Compound; Symmetry; Functional; Result
Sr2Rh2As2N; C2/m; r²SCAN; "intraband plasma frequency 3.39 eV; rms electron group velocity at EF 3.54 ×10⁵ m/s; figure of merit ρ0λ 16.6 ×10⁻¹⁶ Ω m²; lowest plasma frequency ωp 2.28 eV; maximum plasma frequency 4.31 eV; best-axis ρλ 10.8 ×10⁻¹⁶ Ω m²"
CaYPd5Ge2; P4/mmm; r²SCAN; "main component Vzz of the EFG tensor at Ge 4.75 ×10²¹ V/m²; asymmetry parameter η of the Ge EFG tensor 0.00; magnitude of the Ge quadrupole coupling constant 22.5 MHz; position of the highest-frequency peak in the germanium NQR spectrum 3.75 MHz"